DFT results

| compound | case | theory | remark | result |
|---|---|---|---|---|
| GaN(10-10) with each surface Ga terminated by one F and each surface N by one H | etch step *Ga + *NH2 + HF(g) → *Ga-F + NH3(g) (HF turning NH2 into NH3; once the site has reacted with 1 HF), in-plane cell area of 0.99 nm² | RPBE//r²SCAN+rVV10 | not checked against measurements; a higher saddle may lie on the way; the saddle covers only a later part of the step | intrinsic activation barrier (referenced to the adsorbed reactants) 1.21 eV; energy of the transition state with respect to the infinitely separated reactants 0.98 eV |
| diamond (carbon) | substitutional Ni atom, charge 0, spin 1, about C3v symmetry, nucleus: C with 3 C at 1.49 to 1.52 Å and 1 Ni at 1.76 Å, 1.76 Å from the atom with the most spin, mean of 3 alike | PBEsol on HSE06 geometries | - | isotropic ¹³C hyperfine coupling constant 14.1 MHz; b(¹³C) (where A∥ = a + 2b) 15.4 MHz; site spin magnetisation (Voronoi-cell integration) 0.249 electrons |
| Zn–Se bond cleavage in Zn(OH)(H₂O)₂-SeH (a cluster model of ZnSe) by HBr in aqueous solution | 3 extra explicit H2O, [preassociated etchant] = 1 M, via initial coordination of the entering group to the metal | LC-ωPBE-D3(BJ)/SMD//B3LYP-D4 | this method missed its lab check; the metal has fewer neighbors than in many solids, so may react far more easily than its film; the metal may hold too few waters; ωB97M-V's barriers on metals are below measured ones | free energy of activation ΔG_act (25 °C, max. rise from reactants or any prior minimum) 56.6 kJ mol⁻¹; log10(k_Eyring/s⁻¹) per bond at 25 °C with 1 mol/L pre-associated etchant 2.9 |
| clean β-Ga₂O₃(010) surface | band of the rock of CH3 bonded to N (the 3rd highest in wavenumber of 3 such; 2 modes per cell) at the reacting site after the step SiMe3(NMe2) → SiMe3* + NMe2*, simulation cell of 1.4 nm² | r²SCAN+rVV10 | such values missed their lab check in r2SCAN+rVV10; the product may have lower forms | intensity-weighted mean harmonic frequency 1133 cm⁻¹; ω_harm (D in place of H) 843 cm⁻¹ |
| Ir(111), with a quarter layer of O in fcc hollows (2×2) | band of the bend of CH bonded to two C and Ru (mixed with the twist of CH2 bonded to two C; C-C stretch of CH bonded to two C and Ru; the 3rd highest in wavenumber of 6 such; 5 modes per cell) at the reacting site after the step Ru(EtCp)2 → C14H17Ru* + H* (Ru(EtCp)2 dissociates at a C-H bond of an ethyl's CH3), 1.0 nm² cell | r²SCAN+rVV10 | not checked against measurements; the product may have lower forms | per-cell infrared absorption intensity for light polarized normal to the surface 0.7 km/mol |
| initially bare Al(110), then modified (added Cl: 4.4 per nm²) | recoil ejection of Cl from the surface, kick along the outward normal to the Cl atom, which has 1 Cl-Al bond to the surface and is outermost, 0.90 nm² cell at 0 K | r²SCAN molecular dynamics | this method missed its lab check on differences between elements' cohesive energies; from the kinematics of one elastic head-on hit from behind, so not a sputtering threshold | He ion energy at which the maximum energy transfer equals the threshold recoil energy 13.6 eV; Ne ion energy at which the maximum energy transfer equals the threshold recoil energy 5.36 eV; Ar ion energy at which the maximum energy transfer equals the threshold recoil energy 4.97 eV; Kr ion energy at which the maximum energy transfer equals the threshold recoil energy 5.93 eV; Xe ion energy at which the maximum energy transfer equals the threshold recoil energy 7.40 eV; incident e⁻ energy at the onset of ejection by direct momentum transfer 74.6 keV |
| single Co adatom on one layer of pseudomorphic Ru on Rh(111) | - | RPBE | not checked against measurements; the added element's arrangement is assumed | minimum activation energy for surface diffusion by hopping 0.231 eV |
| 4-atom tin cluster supported on the bare (10-10) surface of wurtzite ZnO | unreacted adsorbed state | GGA-PBEsol | the same calculation in r2SCAN+rVV10 missed its lab check | relative energy of the upright or heaped isomer with respect to the flat-lying isomer 0.67 eV |